With r2SCAN meta-GGA, we obtain for Pd₉In₂Bi (P4/mmm, #123) a reflectivity at 450 nm of 63 %, a reflectivity at 550 nm of 65 %, a reflectivity at 633 nm of 66 % and a reflectivity at 650 nm of 66 %. With r2SCAN meta-GGA, we obtain for Sc₄RhAl₃ (P4/mmm, #123) a reflectivity at 450 nm of 49 %, a reflectivity at 550 nm of 58 %, a reflectivity at 633 nm of 60 % and a reflectivity at 650 nm of 60 %. Calculations on Y₃Zn₄Ga₂ (C2/m, #12) with r2SCAN meta-GGA yield a reflectivity at 450 nm of 36 %, a reflectivity at 550 nm of 43 %, a reflectivity at 633 nm of 56 % and a reflectivity at 650 nm of 58 %. With r2SCAN meta-GGA, we obtain for Y₃AgAu₂ (P4/mmm, #123) a reflectivity at 450 nm of 28 %, a reflectivity at 550 nm of 38 %, a reflectivity at 633 nm of 53 % and a reflectivity at 650 nm of 57 %. Calculations on SnSbSe₃ (R3m, #160) with r²SCAN+rVV10 yield a reflectivity at 450 nm of 49 %, a reflectivity at 550 nm of 50 %, a reflectivity at 633 nm of 50 % and a reflectivity at 650 nm of 49 %. With r2SCAN meta-GGA, we obtain for Sc4Ni2C5 (Pmm2) a reflectivity at 450 nm of 38 %, a reflectivity at 550 nm of 46 %, a reflectivity at 633 nm of 47 % and a reflectivity at 650 nm of 47 %. Calculations on LaPdSiN (P4/nmm, #129) with r2SCAN meta-GGA yield a reflectivity at 450 nm of 25 %, a reflectivity at 550 nm of 29 %, a reflectivity at 633 nm of 28 % and a reflectivity at 650 nm of 28 %. With r2SCAN meta-GGA, we obtain for CaNiIn₂ (Cmcm, #63) a reflectivity at 450 nm of 54 %, a reflectivity at 550 nm of 51 %, a reflectivity at 633 nm of 48 % and a reflectivity at 650 nm of 48 %.